Simulation summary

Q: What does vdW-DF-cx give for monoclinic Y₃Hf₂ZrP₆ (C2/m, monoclinic) (remark: doubtful: it includes the strain energy of another functional's geometry)?
A: The mixing enthalpy with respect to R3̄m YHfP₂ and R3̄m YZrP₂ is -0.27 meV atom⁻¹.